Li₂HgO₂ (#139) by r²SCAN+SOC => VB spin splitting 0.00 meV, valence-band spin-splitting constant 0.00 eV Å, conduction-electron spin splitting 0.00 meV, conduction-band spin-splitting coefficient α 0.00 eV Å
C₂₂H₂₄O₆S₂ (#2) by r²SCAN+SOC => VB spin splitting 0.00 meV, valence-band spin-splitting constant 0.00 eV Å, conduction-electron spin splitting 0.00 meV, conduction-band spin-splitting coefficient α 0.00 eV Å
BaGaAs (P3m1) by r²SCAN+SOC => VB spin splitting 43 meV, conduction-electron spin splitting 0.00 meV, conduction-band spin-splitting coefficient α 0.09 eV Å
Ba₃Sr₄Sn₄ (#71) by r²SCAN+SOC => VB spin splitting 0.00 meV, valence-band spin-splitting constant 0.00 eV Å, conduction-electron spin splitting 0.00 meV, conduction-band spin-splitting coefficient α 0.00 eV Å
RbKGeS₃ (#12) by r²SCAN+SOC => VB spin splitting 0.00 meV, valence-band spin-splitting constant 0.00 eV Å, conduction-electron spin splitting 0.00 meV, conduction-band spin-splitting coefficient α 0.00 eV Å
C₆H₈BaN₆O₈ (#2) by r²SCAN+SOC => VB spin splitting 0.00 meV, valence-band spin-splitting constant 0.00 eV Å, conduction-electron spin splitting 0.00 meV, conduction-band spin-splitting coefficient α 0.00 eV Å
TlPb₂BrCl₄ (#12) by r²SCAN+SOC => VB spin splitting 0.00 meV, valence-band spin-splitting constant 0.00 eV Å, conduction-electron spin splitting 0.00 meV, conduction-band spin-splitting coefficient α 0.00 eV Å
AgVO₂F₂ (#11) by r²SCAN+SOC => VB spin splitting 0.00 meV, valence-band spin-splitting constant 0.00 eV Å, conduction-electron spin splitting 0.00 meV, conduction-band spin-splitting coefficient α 0.00 eV Å
NaInBr₃ (#146) by r²SCAN+SOC => VB spin splitting 8 meV, conduction-electron spin splitting 0.00 meV, conduction-band spin-splitting coefficient α 0.07 eV Å
CaHAt₂ (#2) by r²SCAN+SOC => VB spin splitting 0.00 meV, valence-band spin-splitting constant 0.00 eV Å, conduction-electron spin splitting 0.00 meV, conduction-band spin-splitting coefficient α 0.00 eV Å
C₁₉H₁₆N₂ (#2) by r²SCAN+SOC => VB spin splitting 0.00 meV, valence-band spin-splitting constant 0.00 eV Å, conduction-electron spin splitting 0.00 meV, conduction-band spin-splitting coefficient α 0.00 eV Å
AtI (#63) by r²SCAN+SOC => VB spin splitting 0.00 meV, valence-band spin-splitting constant 0.00 eV Å, conduction-electron spin splitting 0.00 meV, conduction-band spin-splitting coefficient α 0.00 eV Å
MgMoO₄ (#15) by r²SCAN+SOC => VB spin splitting 0.00 meV, valence-band spin-splitting constant 0.00 eV Å, conduction-electron spin splitting 0.00 meV, conduction-band spin-splitting coefficient α 0.00 eV Å
La₃O₄At (#123) by r²SCAN+SOC => VB spin splitting 0.00 meV, valence-band spin-splitting constant 0.00 eV Å, conduction-electron spin splitting 0.00 meV, conduction-band spin-splitting coefficient α 0.00 eV Å
Rb₃(SO₄)F (#140) by r²SCAN+SOC => VB spin splitting 0.00 meV, valence-band spin-splitting constant 0.00 eV Å, conduction-electron spin splitting 0.00 meV, conduction-band spin-splitting coefficient α 0.00 eV Å
Li₄ZrTiO₆ (#5) by r²SCAN+SOC => VB spin splitting 3 meV, conduction-electron spin splitting 0.00 meV
SrAg₂(CO₃)₂ (#147) by r²SCAN+SOC => VB spin splitting 0.00 meV, valence-band spin-splitting constant 0.00 eV Å, conduction-electron spin splitting 0.00 meV, conduction-band spin-splitting coefficient α 0.00 eV Å
CsAlF₄ (#189) by r²SCAN+SOC => VB spin splitting 0.00 meV, conduction-electron spin splitting 0.00 meV
Tl₂HfSe₃ (#11) by r²SCAN+SOC => VB spin splitting 0.00 meV, valence-band spin-splitting constant 0.00 eV Å, conduction-electron spin splitting 0.00 meV, conduction-band spin-splitting coefficient α 0.00 eV Å
La₂MgNiO₆ (#12) by r²SCAN+SOC => VB spin splitting 0.00 meV, valence-band spin-splitting constant 0.00 eV Å, conduction-electron spin splitting 0.00 meV, conduction-band spin-splitting coefficient α 0.00 eV Å
Cs₂SrCeSe₄ (#10) by r²SCAN+SOC => VB spin splitting 0.00 meV, valence-band spin-splitting constant 0.00 eV Å, conduction-electron spin splitting 0.00 meV, conduction-band spin-splitting coefficient α 0.00 eV Å
RbBeInF₆ (#11) by r²SCAN+SOC => VB spin splitting 0.00 meV, valence-band spin-splitting constant 0.00 eV Å, conduction-electron spin splitting 0.00 meV, conduction-band spin-splitting coefficient α 0.00 eV Å
Na₂Li₂TiS₄ (#121) by r²SCAN+SOC => VB spin splitting 5 meV, conduction-electron spin splitting 0.00 meV
Li₃CuV₄O₁₂ (#5) by r²SCAN+SOC => VB spin splitting 2 meV, conduction-electron spin splitting 8 meV
RbCdBrCl₂ (#123) by r²SCAN+SOC => VB spin splitting 0.00 meV, valence-band spin-splitting constant 0.00 eV Å, conduction-electron spin splitting 0.00 meV, conduction-band spin-splitting coefficient α 0.00 eV Å
Cs2CaCdCl6 (Fm-3m) by r²SCAN+SOC => VB spin splitting 0.00 meV, valence-band spin-splitting constant 0.00 eV Å, conduction-electron spin splitting 0.00 meV, conduction-band spin-splitting coefficient α 0.00 eV Å
LaMg₃As₃ (#194) by r²SCAN+SOC => VB spin splitting 0.00 meV, valence-band spin-splitting constant 0.00 eV Å, conduction-electron spin splitting 0.00 meV, conduction-band spin-splitting coefficient α 0.00 eV Å
C₁₂H₈CuIN₂ (#2) by r²SCAN+SOC => VB spin splitting 0.00 meV, valence-band spin-splitting constant 0.00 eV Å, conduction-electron spin splitting 0.00 meV, conduction-band spin-splitting coefficient α 0.00 eV Å
C₇H₁₂N₆ (#2) by r²SCAN+SOC => VB spin splitting 0.00 meV, valence-band spin-splitting constant 0.00 eV Å, conduction-electron spin splitting 0.00 meV, conduction-band spin-splitting coefficient α 0.00 eV Å
SrHgZnF6 (P-31c) by r²SCAN+SOC => VB spin splitting 0.00 meV, valence-band spin-splitting constant 0.00 eV Å, conduction-electron spin splitting 0.00 meV, conduction-band spin-splitting coefficient α 0.00 eV Å
K₂GeSe₃ (#12) by r²SCAN+SOC => VB spin splitting 0.00 meV, valence-band spin-splitting constant 0.00 eV Å, conduction-electron spin splitting 0.00 meV, conduction-band spin-splitting coefficient α 0.00 eV Å
KAuBr4 (P21/c) by r²SCAN+SOC => VB spin splitting 0.00 meV, valence-band spin-splitting constant 0.00 eV Å, conduction-electron spin splitting 0.00 meV, conduction-band spin-splitting coefficient α 0.00 eV Å